Formula  Space group  System  Theory  Remark  Result
bare TiN(100)  -  tricarbonyl(trimethylenemethane)ruthenium adsorbed on a full inhibitor layer of acetylacetone (enol) (bound by Hacac → C5H7O2* + ½ H2; 3.4 per nm²), 1.78 nm² cell  rev-vdW-DF2//r2SCAN+rVV10  not checked against measurements; its electronic state is in doubt  ΔE_ads for the molecularly adsorbed state (negative = stable) -0.38 eV
amorphous InGaZnO4 quenched at 270 K/ps  -  Zn atom (bonded to 4 O; 3.80 Å from the defect) at interstitial H (charge -1; as H on metal; nearest metals In at 1.8 Å, Zn at 2.1 Å, In at 2.8 Å, Ga at 3.1 Å and Zn at 3.3 Å)  r²SCAN  not checked against measurements; a learned potential made the glass; usually not the lowest form at this charge; includes a lasting rearrangement of the glass; without the cell's charged background, about 0.2 eV higher per unit of positive charge; with the core hole its sign may differ  Zn 1s binding energy shift without final-state effects, relative to the Zn average in the defect-free film -0.27 eV; initial-state Zn 1s core-level binding energy shift relative to the same atom in the defect-free structure -0.05 eV
amorphous In-Ga-Zn oxide (In:Ga:Zn = 4:2:3)  -  O atom (bonded to 2 In and 2 Ga at 1.98 to 2.40 Å), defect-free, quenched sample 3  LAK on r2SCAN geometries  such values missed their lab check; a learned potential made the glass  C_Q(¹⁷O) -2.34 MHz
gas-phase dissociative electron attachment e⁻ + Hf(OMe)4(PH3) → Hf(OMe)4⁻ + PH3  -  -  ωB97M-V//ωB97X-D3(BJ)  not checked against measurements  reaction threshold energy from thermochemistry at 0 K 0.86 eV
Si–C scission (cluster: SiF3-CH3, model for: low-k SiCOH, etchant: aq. F⁻)  -  with 4 extra explicit water molecules and 1 M etchant, via an associative route  r2SCAN-D4/SMD//B3LYP-D4  this method missed its lab check  ΔG‡ at 25 °C (maximum rise in G from the reactants or any prior minimum) 107.8 kJ/mol; base-10 logarithm of the per-bond Eyring rate in s⁻¹ at 25 °C and an etchant concentration of 1 mol L⁻¹ -6.1
Sn_Se point defect in suspended monolayer InSe  -  -  HSE06  such sites, shapes and spins missed their lab check  total spin magnetization for charge state +2 2 μ_B; distance from Sn to the nearest Se atom, charge state q = +2 2.68 Å; Bader charge on Sn (q = +2) 0.21 e; total spin magnetization for charge state +1 1 μ_B; distance from Sn to the nearest Se atom, charge state q = +1 2.71 Å; Bader charge on Sn (q = +1) 0.12 e
wz-AlN:Zn,Zr with 8.33% Zn and 8.33% Zr as percentages of all cation sites  -  (0001) layer biaxially strained by +3%, one quasi-random Al40Zn4Zr4N48 structure, one polar domain  LDA  the same calculation in r2SCAN+rVV10 missed its lab check  clamped-film piezoelectric coefficient d33,f along the film normal 12.74 pm/V
O-deficient orthorhombic Pca2_1 Hf0.25Zr0.75O2 with uncompensated vacancies on 6.25% of the O sites  -  fully relaxed Zr24Hf8O60 supercell, one special quasi-random structure  r2SCAN+rVV10  not checked against measurements  BH 198 GPa; modulus of rigidity (Hill average) 104 GPa
the reaction Al(CH3)2Cl2* + NiCl* → Al(CH3)Cl2* + Ni(CH3)Cl* on Al/Ni-terminated NiAl(110)  -  -  optB88-vdW//rev-vdW-DF2  the same calculation in rev-vdW-DF2 missed its lab check; only an estimate, as no saddle converged  activation energy Ea (reference: reactants adsorbed separately) 0.91 eV
gas-phase abstraction Si(CH3)3(N(CH3)2) + H → Si(CH2)(CH3)2(N(CH3)2) + H2  -  -  transition-state theory with Eckart tunneling on PBE0-D3(BJ)//ωB97X-D3(BJ)  -  log10 of the high-pressure-limit rate constant (cm³ molecule⁻¹ s⁻¹) at 100 °C -14.0; log10 of the high-pressure-limit rate constant (cm³ molecule⁻¹ s⁻¹) at 200 °C -13.4; log10 of the high-pressure-limit rate constant (cm³ molecule⁻¹ s⁻¹) at 300 °C -12.9; log10 of the high-pressure-limit rate constant (cm³ molecule⁻¹ s⁻¹) at 400 °C -12.6
gallium nitride  -  H_{i}-Va_{Ga} associate, charge +1, spin 3/2, about Cs symmetry, nucleus: Ga with 4 N at 1.93 to 1.94 Å, 1.94 Å from the atom with the most spin, mean of 2 alike, the higher in isotropic coupling's size of 2 such  HSE06  a state with opposed spins is lower; the ground state is unsure; the isotropic part lacks core polarization  isotropic hf interaction constant a of ⁶⁹Ga -35.6 MHz; axial hyperfine coupling constant b of ⁶⁹Ga (with A∥ = a + 2b) -0.37 MHz
zirconium  P63/mmc, no. 194  Ta_Zr at the (0001) I2 stacking fault  RPBE on r2SCAN geometries  not checked against measurements  segregation energy at the site closest to the fault plane (negative = bound) -0.112 eV